DFT results

Formula, Symmetry, Functional, Remark, Maximum zone-center phonon frequency (no LO-TO splitting) [1/cm]
Be6NiZn, R-3m, DFT-PBEsol, without LO-TO splitting, 581
K3Na3Bi2, No. 156, PET-OMat-S (machine-learned potential), without LO-TO splitting, 150
BaLa2Pt, No. 166, DFT-PBEsol, without LO-TO splitting, 122
W2CoNi, No. 12, DFT-PBEsol, without LO-TO splitting, 237
Ti7Sn4, No. 166, DFT-PBEsol, without LO-TO splitting, 295
Ta2Ir2AlSb, No. 122, PET-MAD-S 1.6 (machine-learned potential), without LO-TO splitting, 329
TaMo10, C2/m, DFT-PBEsol, without LO-TO splitting, 256
Mn2NiO8, No. 147, rVV10, without LO-TO splitting, 984
HfTi4C2N3, No. 12, DFT-PBEsol, without LO-TO splitting, 682
MgNi6Ga8, No. 148, DFT-PBEsol, without LO-TO splitting, 363
Ni3AgAl4, No. 160, SevenNet-0 (machine-learned potential), without LO-TO splitting, 316
Hg2Zn2STe3, Cm, Stillinger-Weber (force field), without LO-TO splitting, 389
NiCuZnAl, F-43m, DFT-PBEsol, without LO-TO splitting, 299
BaSr3Pd, No. 36, PET-MAD-S 1.6 (machine-learned potential), without LO-TO splitting, 131
Ta2SnO6, No. 12, DFT-PBEsol, without LO-TO splitting, 803
Po3Bi2, No. 166, PET-MAD-S 1.6+D3(BJ) (machine-learned potential), without LO-TO splitting, 110